Simulation summary

r2SCAN gives an O atom (bonded to 1 In and 3 Zn at 2.01 to 2.06 Å) in amorphous InGaZnO4 quenched at 270 K/ps (defect-free, melt-quenched sample 5) (remark: such values missed their lab check; a learned potential made the glass; the sign means little, as η is near 1) a NQCC C_Q for ¹⁷O of 1.78 MHz and an electric field gradient asymmetry parameter of 0.97.